Co₂La₈Pt₃ [C2/m, No. 12]
functional: DFT-r2SCAN
volume: 31.2 A^3/atom